Calculated properties

adsorbed CH2CH on Ir(111) by optB88-vdW//rev-vdW-DF2 (remark: the same calculation in rev-vdW-DF2 missed its lab check; some starts fell apart, so it may be short-lived) => formation energy (against CH4(g) and H2(g)) 1.36 eV
B-segregated Ru(0001)/TaN(0001) coincidence interface, with TaN in the WC prototype and N-terminated, area per solute 1.01 nm², supercell with 16:13 surface cells, rotation angle 13.9°, in-plane strains in TaN of 2.2% and 2.2% by DFT (r2SCAN) (remark: this method missed its lab check; an idealized interface, with no sites tried inside the TaN; the fracture surfaces are metastable) => Rice-Wang change in the work of separation per solute atom (negative if embrittling) (solute on the TaN fracture surface) -1.61 eV, change in the work of separation per area (solute on the TaN fracture surface) -0.25 J/m²
2H-WS2 [P6_3/mmc, hexagonal], H–N complex (H_i–N_S), 2H polytype, at the measured lattice, charge 0, atom: N with 1 H at 1.02 Å and 3 W at 2.10 Å, part of the defect by HSE06 ΔSCF on r²SCAN geometries (remark: such values missed their lab check) => core-level N 1s binding-energy shift (relative to N on S's site at charge -1) 2.06 eV
a 2-atom Rh cluster on TiN(111), with a full layer of F in the places of the next N, lowest form found, including any reaction with the surface by r²SCAN+rVV10 (remark: this method missed its lab check; it reacts with the surface, and a lower structure may well be missing; an idealized termination) => binding energy per atom against isolated adatoms (positive if bound) 1.03 eV, energy per atom relative to the bulk metal 2.38 eV, binding energy per atom against free atoms (positive if bound) 3.41 eV